DFT results

Formula & Symmetry & Method & Volume [Å³/atom] \\
\hline
ordered Sc$_{0.25}$Al$_{0.75}$N & Cm, No. 8 & PET-OMAD-S (machine-learned potential) & 11 \\